With r2SCAN+rVV10, we obtain for CrP2N5 (C2/c, #15) a calculated band gap of 0.0 eV.